r2SCAN+rVV10 + harmonic transition-state theory on rescaled rev-vdW-DF2 geometries and vibrations run on F diffusion into the Mo(100) surface, θ_F = 1.3 atoms/nm², lowest surface minimum → lowest subsurface minimum ≤ 2.15 Å deep (remark: not checked against measurements) finished: log10 of the rate constant in s⁻¹ (200 °C) = -49.3, log10 of the rate constant in s⁻¹ (300 °C) = -38.6, log10 of the rate constant in s⁻¹ (400 °C) = -31.1
rev-vdW-DF2 + harmonic transition-state theory run on N out-diffusion at the Rh(100) surface, most weakly bound atom of a 5.2 atoms/nm² N adlayer (3 per cell), the rest remaining adsorbed, from its most stable site at a depth of 2.15–4.3 Å to its most stable subsurface site within 2.15 Å of the surface (remark: not checked against measurements) finished: log10 of the rate constant in s⁻¹ (200 °C) = 0.1, log10 of the rate constant in s⁻¹ (300 °C) = 2.3, log10 of the rate constant in s⁻¹ (400 °C) = 3.9
RPBE + harmonic transition-state theory on rescaled rev-vdW-DF2 geometries and vibrations run on inward chlorine diffusion at MoSi2(112) (tetragonal phase, Si-terminated), θ_Cl = 1.2 atoms/nm², lowest surface minimum → lowest subsurface minimum ≤ 2.15 Å deep (remark: not checked against measurements; a lower route may have been missed; rough, as the saddle is mainly a motion of other atoms; the saddle leads to a state with a displaced host atom) finished: log10 of the rate constant in s⁻¹ (200 °C) = -81.3, log10 of the rate constant in s⁻¹ (300 °C) = -65.1, log10 of the rate constant in s⁻¹ (400 °C) = -53.7